| compound | space group | system | method | remark | surface energy [J/m2] | lab value |
|---|---|---|---|---|---|---|
| MgCd2Te3 | P3m1 | (11-20) surface, 4.7 Å film | DFT (LDA) | doubtful: it includes the strain energy of another functional's geometry | 0.35 | - |
| altaite (lead telluride) | - | (110)-oriented surface, film thickness 9.3 Å | revPBE | doubtful: it includes the strain energy of another functional's geometry | 0.12 | - |
| trigonal CaAlAs (11-20) surface | P3m1 | film thickness 4.0 Å | DFT (LDA) | doubtful: it includes the strain energy of another functional's geometry | 0.88 | - |
| rhombohedral InGaO3 (0001) surface | R-3 | film thickness 9.4 Å | DFT-PBEsol | - | 1.17 | - |
| tetragonal TiFeSb4 (100) surface | I422 | film thickness 6.6 Å | DFT-PBE | - | 0.60 | - |
| orthorhombic ZrTiN (100) surface | Cmmm | film thickness 3.5 Å | r²SCAN+SOC | doubtful: it includes the strain energy of another functional's geometry | 2.14 | - |
| monoclinic zirconia (100) surface | C2/m | film thickness 19.0 Å | MACE-MPA-0 (machine-learned potential) | - | 0.85 | ZrO2 (amorphous): mean surface energy = 0.7 J/m² (surface enthalpy, derived from calorimetric data) |
| orthorhombic MnCo3 (110) surface | Pmmm | film thickness 4.0 Å | vdW-DF | doubtful: it includes the strain energy of another functional's geometry | 1.92 | - |
| AuAg | R-3m | (10-11) surface, 5.0 Å film | DFT-PBEsol | doubtful: it includes the strain energy of another functional's geometry | 1.33 | - |
| HfTiGe2Si2 | F222 | (110) surface, 6.5 Å film | DFT-PBE | - | 1.50 | - |
| arsenopyrite (iron arsenic sulfide) | - | (010)-oriented surface, film thickness 14.0 Å | MACE-MPA-0 (machine-learned potential) | - | 1.06 | - |
| monoclinic MgZn3O4 (010) surface | Cm | film thickness 6.5 Å | DFT-PBEsol | - | 1.13 | - |
| TaNi3 | Pmmn | (100) surface, 8.5 Å film | DFT-PBEsol | doubtful: it includes the strain energy of another functional's geometry | 2.82 | - |
| orthorhombic NiGe | Pnma | (001) surface, 11.5 Å film | DFT-PBE | doubtful: it includes the strain energy of another functional's geometry | 1.42 | - |
| tetragonal InGaBi2 (001) surface | P-4m2 | film thickness 14.2 Å | DFT (LDA) | - | 0.35 | - |
| FeSi-type OsSi | P213 | (001) surface, 7.1 Å film | revPBE | doubtful: it includes the strain energy of another functional's geometry | 2.52 | - |